zincblende Si0.5Ge0.5, vacancy-P pair (Vac_Si–P_Ge), an ordered alloy, charge 0, spin 1/2, about Cs symmetry, nucleus: Ge with 3 Si at 2.40 Å, with the most spin | PBEsol on HSE06 geometries (remark: the isotropic part lacks core polarization) | ⁷³Ge Fermi contact hyperfine interaction: -128 MHz | ⁷³Ge dipolar hyperfine constant T (A∥ = a_iso + 2T): -14.2 MHz
rutile GeO2 (space group No. 136), Ge vacancy defect (Vac_Ge), charge -2, spin 1, about Ci symmetry, nucleus: Ge with 6 O at 1.87 to 1.94 Å, 3.27 Å from the atom with the most spin, mean of 2 alike | r2SCAN on HSE06 geometries (remark: the isotropic part lacks core polarization) | ⁷³Ge Fermi contact hyperfine interaction: 0.90 MHz | ⁷³Ge dipolar hyperfine constant T (A∥ = a_iso + 2T): -0.04 MHz
Ge, Ge self-interstitial (Ge_i), at the measured lattice, charge +1, spin 1/2, about Cs symmetry, nucleus: Ge with 6 Ge at 2.47 to 2.88 Å, part of the defect, 2.49 Å from the atom with the most spin | PBEsol on HSE06 geometries (remark: this charge is never the stable one; the isotropic part lacks core polarization) | ⁷³Ge Fermi contact hyperfine interaction: 0.20 MHz | ⁷³Ge dipolar hyperfine constant T (A∥ = a_iso + 2T): -3.11 MHz